DFT results

[r²SCAN] crystalline AlOs on an amorphous Al2O3 substrate, with 7 interfacial O atoms per nm² (remark: a learned potential made the glass): work function of the parted electrode = 5.019 eV, unrelaxed work of separation = 2.918 J/m²
[r²SCAN] crystalline Mo3ZrN4 on an amorphous HfO2 substrate, with 7 interfacial O atoms per nm² (remark: a learned potential made the glass): work function of the parted electrode = 5.024 eV
[r²SCAN] Pb3Ta on amorphous HfO2 (remark: a learned potential made the glass): work function of the parted electrode = 3.871 eV, unrelaxed work of separation = 0.354 J/m²
[r²SCAN] Ir on amorphous HfO2 (remark: a learned potential made the glass): work function of the parted electrode = 5.247 eV, unrelaxed work of separation = 1.911 J/m²
[r²SCAN] crystalline Zr3MoN4 on an amorphous ZrO2 substrate, with 2 interfacial O atoms per nm² (remark: a learned potential made the glass): work function of the parted electrode = 4.794 eV, unrelaxed work of separation = 4.520 J/m²
[r²SCAN] MnSb on an amorphous Al2O3 substrate (remark: a learned potential made the glass): work function of the parted electrode = 4.438 eV, unrelaxed work of separation = 0.122 J/m²
[r²SCAN] crystalline Al3W on an amorphous ZrO2 substrate, with 4.5 interfacial O atoms per nm² (remark: a learned potential made the glass): work function of the parted electrode = 4.295 eV, unrelaxed work of separation = 2.632 J/m²
[r²SCAN] crystalline NiW on amorphous HfO2 (remark: a learned potential made the glass): work function of the parted electrode = 4.578 eV, unrelaxed work of separation = 2.985 J/m²
[r²SCAN] crystalline Hf3ZrN4 on an amorphous HfSiO4 substrate (remark: a learned potential made the glass): work function of the parted electrode = 4.938 eV, unrelaxed work of separation = 0.880 J/m²
[r²SCAN] crystalline NiW on amorphous HfO2 with 4.5 O/nm² between them (remark: a learned potential made the glass): work function of the parted electrode = 5.261 eV, unrelaxed work of separation = 2.909 J/m²
[r²SCAN] crystalline Os3Rh on an amorphous HfSiO4 substrate, with 2 interfacial O atoms per nm² (remark: a learned potential made the glass): work function of the parted electrode = 5.601 eV, unrelaxed work of separation = 1.134 J/m²
[r²SCAN] crystalline W3HfC4 on an amorphous ZrO2 substrate, with 7 interfacial O atoms per nm² (remark: a learned potential made the glass): work function of the parted electrode = 5.436 eV
[r²SCAN] largely disordered Zr3Rh on amorphous Al2O3 with 2 O/nm² between them (remark: a learned potential made the glass): work function of the parted electrode = 3.273 eV, unrelaxed work of separation = 3.380 J/m²
[r²SCAN] crystalline W3HfN4 on an amorphous HfO2 substrate, with 4.5 interfacial O atoms per nm² (remark: a learned potential made the glass): work function of the parted electrode = 5.876 eV
[r²SCAN] crystalline Cu on an amorphous HfSiO4 substrate (remark: a learned potential made the glass): work function of the parted electrode = 4.993 eV, unrelaxed work of separation = 0.363 J/m²
[r²SCAN] crystalline Tc3Ta on an amorphous HfO2 substrate, with 2 interfacial O atoms per nm² (remark: a learned potential made the glass): work function of the parted electrode = 4.827 eV, unrelaxed work of separation = 3.473 J/m²